DFT results

Within r2SCAN+rVV10, Ta2NiS4 in P-3m1 is found to have a net moment of 0.0 μB per atom.

Within r2SCAN+rVV10, CrSbTe4 in C2/m, No. 12 is found to have a net moment of 0.0 μB per atom.

Within r2SCAN, perovskite PuCrO3 is found to have a net moment of 0.0 μB per atom.

MnCrSe4 (manganese chromium selenide) in C2/m, No. 12 was studied in r2SCAN+rVV10, where its net moment equals 0.9 μB per atom.